Calculated properties

r2SCAN+U+rVV10 run on RbMgVI6 (C2) finished: site moments (V) = 2.01 μB
r2SCAN meta-GGA run on Nb5Ru6Al (Immm) finished: unscreened plasma energy of free electrons = 3.89 eV, least unscreened plasma energy over polarisations = 2.56 eV, lowest plasmon = 14.73 eV, sunlight absorbed by an opaque piece = 40 %, daylight through a 10 nm film = 13 %, width of hyperbolic range = 0.00 eV